First-principles data

At the DFT-LDA level, PdCu2Sn2 [P-6m2] shows an elastic modulus C33 of 254.8 GPa, an elastic modulus C44 of 30.87 GPa, a Poisson's ratio (Voigt–Reuss–Hill average) of 0.362, a polycrystalline longitudinal sound velocity of 4.324 km s⁻¹, an aggregate shear-wave velocity V_S of 2.012 km s⁻¹ and a Debye temperature from elastic wave velocities of 260.6 K.